Computed values

Formula & Symmetry & System & Method & Remark & Highest-frequency Γ mode without LO–TO splitting [cm^-1] \\
\hline
Mg2TlZn & F-43m & - & PET-MAD-S 1.6 (machine-learned potential) & without LO-TO splitting & 212 \\
yttrium scandium indium nitride (Y$_2$ScInN$_4$) & Cm, monoclinic & (001)-plane biaxial strain: +2%, cell clamped out of plane & PBEsol & without LO-TO splitting & 562 \\